First-principles data

DFT (PBEsol) gives a 2D slab of diantimony tritelluride an electron affinity χ of 4.1 eV. DFT (r2SCAN) gives a 2D slab of Sn2SSe3 (remark: doubtful) an electron affinity χ of 5.3 eV. HSEsol gives a 2D slab of Pb2SSe (remark: doubtful) an electron affinity χ of 2.8 eV. DFT-LDA gives a 2D slab of B2NSb (+2.25% equibiaxial in-plane strain) an electron affinity χ of 4.6 eV. sX-LDA predicts that a 2D slab of Ge2Bi2Se5 (+0.5% equibiaxial in-plane strain) has an electron affinity χ of 5.2 eV. DFT-LDA predicts that a sheet of Sn3S4Se2 has an electron affinity χ of 5.5 eV. DFT (r2SCAN) predicts that a 2D slab of Hg6TeS3Se2 (+2.4% equibiaxial in-plane strain) (remark: doubtful) has an electron affinity χ of 5.0 eV. DFT (PBEsol) predicts that a sheet of WMoS3Se (+2% uniaxial strain in its plane, at right angles to a shortest lattice vector) (remark: doubtful) has an electron affinity χ of 4.3 eV.